Calculated properties

compound, symmetry, system, functional, result
LuAs₂P, Pm, using the LaAs₂P cell parameters, r2SCAN, mean nearest-neighbor separation 2.542 Å; average distance from the Lu site to its 9 nearest neighbors 3.152 Å
Mo₂Zn, P-3m1, using the Mo₂Al cell parameters, r2SCAN, mean nearest-neighbor separation 2.670 Å; average distance from the Zn site to its 14 nearest neighbors 2.880 Å
Ga₄NP₂As, I-42m, "+1.8% shear, axes [110] and [001]", HSE06, mean nearest-neighbor separation 2.140 Å; shortest N–neighbor distance in the first coordination shell 1.992 Å; maximum first-shell N–neighbour separation r_max 2.005 Å
Nb₄Ni₄SiGe₃, I4mm, "uniaxial ε_[110] = +1.5%, ε⊥ = 0", r2SCAN, mean nearest-neighbor separation 2.444 Å; shortest Ge–neighbor distance in the first coordination shell 2.363 Å; maximum first-shell Ge–neighbour separation r_max 2.709 Å
TiHfGaAl, Pmmm, using the TiNbGaAl cell parameters, r2SCAN, mean nearest-neighbor separation 2.799 Å; average distance from the Hf site to its 12 nearest neighbors 2.830 Å
ScV2N3, Immm, on the lattice of ScTi2N3, r2SCAN, mean nearest-neighbor separation 2.098 Å; average distance from the V site to its 6 nearest neighbors 2.141 Å
Mo₂Ru₃Ni, P3m1, "+0.75% shear, axes [11-20] and [1-100]", r2SCAN, mean nearest-neighbor separation 2.630 Å; shortest Ru–neighbor distance in the first coordination shell 2.569 Å; maximum first-shell Ru–neighbour separation r_max 2.740 Å
In₂GaN₃, P-3m1, "uniaxial ε_[0001] = +1.5%, ε⊥ = 0", r2SCAN, mean nearest-neighbor separation 2.250 Å; shortest N–neighbor distance in the first coordination shell 2.191 Å; maximum first-shell N–neighbour separation r_max 2.326 Å
AuAgIn₄, P2/m, using the AuAgSn₄ cell parameters, PBEsol, mean nearest-neighbor separation 2.860 Å; average distance from the In site to its 10 nearest neighbors 3.164 Å
InAl₃P₂Sb₂, Cm, "+2% (001) biaxial strain, out-of-plane dimension fixed", HSE06, mean nearest-neighbor separation 2.496 Å; shortest Al–neighbor distance in the first coordination shell 2.398 Å; maximum first-shell Al–neighbour separation r_max 2.710 Å
PbHgSeTe, P-6m2, on the lattice of SnHgSeTe, r²SCAN+rVV10, mean nearest-neighbor separation 2.807 Å; average distance from the Pb site to its 4 nearest neighbors 2.902 Å
Nb₃B₄, Immm, "+3% shear, axes [010] and [001]", r2SCAN, mean nearest-neighbor separation 2.061 Å; shortest B–neighbor distance in the first coordination shell 1.809 Å; maximum first-shell B–neighbour separation r_max 1.842 Å